Simulation summary

Crystal  Space group  Case  Theory  Remark  ²⁷Al CQ [MHz]  Atomic spin population (Voronoi partitioning) [electrons]
corundum (Al₂O₃)  -  nearest-neighbor Va_{Al}–Hf_{Al} pair, charge +2, spin 2, about C1 symmetry, nucleus: Al with 6 O at 1.82 to 1.95 Å, 1.95 Å from the atom with the most spin, mean of 2 alike  PBEsol on HSE06 geometries  the ground state is unsure  -2.61  -0.007
wurtzite AlN  P6₃mc  nearest-neighbor Zr_{Al}–Zr_{Al} pair, charge -1, spin 1/2, about Cs symmetry, nucleus: Al with 4 N at 1.88 to 1.90 Å, 5.4 Å from the atom with the most spin, mean of 2 alike  DD-PBE0 on HSE06 geometries  -  1.75  0.002